formula  symmetry  theory  magnetization M [Bohr magnetons per atom]
Cr₄₇MnC₄₈  P6̄2m, no. 189  DFT-r2SCAN  0.0